{"formula": "In2GaAlSb3As", "sg": "P1", "xc": "AM05", "remark": "doubtful: it includes the strain energy of another functional's geometry", "E_form [eV per atom]": -0.13}
{"formula": "ordered Mg0.5Hg0.5Se", "sg": "I-42d, tetragonal", "case": "+2% [001] uniaxial strain, lateral dimensions fixed", "xc": "LDA", "remark": "without LO-TO splitting", "top zone-centre optical mode [1/cm]": 298}
{"formula": "kesterite AgCuZnSnSe4", "xc": "r2SCAN+rVV10+SOC", "remark": "doubtful: it includes the strain energy of another functional's geometry", "E_form [eV per atom]": -0.42}
{"formula": "ordered AlP0.25As0.75", "sg": "P-4m2, tetragonal", "xc": "r2SCAN", "E_form [eV per atom]": -0.66}
{"formula": "Zn2SnPbSb4", "sg": "I-4, tetragonal", "xc": "r2SCAN", "density of states within about 0.4 eV of the Fermi energy [states/eV per atom]": 0.097, "highest Γ-point phonon frequency of the simulation cell [1/cm]": 198.0, "enthalpy of mixing ΔH_mix from the I-42d end members ZnSnSb2 and ZnPbSb2 [meV/atom]": 0.712}
{"formula": "Cd2Hg2ZnSe5", "sg": "R3m, rhombohedral", "xc": "PBEsol", "lowest zone-center optical phonon frequency (negative if imaginary) [1/cm]": 19.41, "κl,avg (300 K) [W m-1 K-1]": 1.278, "lattice thermal conductivity κ⊥ (normal to c) at 300 K [W m-1 K-1]": 1.543, "mean κ_lat of the monoisotopic crystal at T = 300 K [W m-1 K-1]": 1.289}
{"formula": "Mg3CdHg2Se6", "sg": "C2/m, monoclinic", "xc": "HSE06", "theoretical energy gap [eV]": 1.80}
{"formula": "Y2ZrN3", "sg": "P-3m1, trigonal", "case": "at a pressure of 12 GPa", "xc": "PET-OMAD-S (machine-learned potential)", "lowest zone-center optical phonon frequency (negative if imaginary) [1/cm]": 156.8}